First-principles data

## a-In–Ga–Zn–O with cation ratio In:Ga:Zn = 1:4:1, O atom (bonded to 1 In, 1 Ga and 1 Zn at 1.80 to 2.20 Å), defect-free, quenched sample 6
HSE06 on r²SCAN geometries results
remark: such values missed their lab check; a learned potential made the glass
quadrupole coupling C_Q of ¹⁷O: -4.11 MHz

## amorphous indium gallium oxide with an atomic In:Ga ratio of 3:1, O atom (bonded to 4 In; 2.39 Å from the defect) at an O vacancy with one H 3.2 Å away (charge -1; as H on metal; the missing O was bonded to 4 In; the metals nearest to the vacant site are In at 1.8 Å, In at 1.8 Å, In at 2.4 Å, In at 3.8 Å and In at 3.8 Å)
LAK on r²SCAN geometries results
remark: such values missed their lab check; a learned potential made the glass; metals trap two of the electrons, and in HSE06 such forms are almost never as stable as charge +1
quadrupole coupling C_Q of ¹⁷O: -2.39 MHz